DFT results

LaNi₂SbN(100) slab (Cmcm), 5.6 Å thick
functional: HSE06 hybrid DFT
remark: doubtful: it includes the strain energy of another functional's geometry
γ_surf: 1.41 J/m2

Na₂ZnPH(010) slab (P2₁/m), 9.9 Å thick
functional: vdW-DF3-opt1
remark: doubtful: it includes the strain energy of another functional's geometry
γ_surf: 0.61 J/m2

ScZr4In (Cmmm), (010) surface, 21.2 Å film
functional: HSE06 hybrid DFT
remark: doubtful: it includes the strain energy of another functional's geometry
γ_surf: 2.12 J/m2

RuRh₅Al₆(001) slab (Immm), 12.6 Å thick
functional: HSE06 hybrid DFT
remark: doubtful: it includes the strain energy of another functional's geometry
γ_surf: 2.31 J/m2

KZn₄P₃(11-20) slab (R-3m), 10.0 Å thick
functional: DFT (PBEsol)
γ_surf: 0.55 J/m2

PtNiAgAl₃(11-20) slab (P3m1), 5.8 Å thick
functional: DFT (PBEsol)
γ_surf: 1.48 J/m2

TiVO₄(010) slab (P2₁/m), 11.0 Å thick
functional: HSE06 hybrid DFT
γ_surf: 0.46 J/m2

CrPt3 (P63/mmc), (0001) surface, 4.5 Å film
functional: DFT (PBEsol)
γ_surf: 2.00 J/m2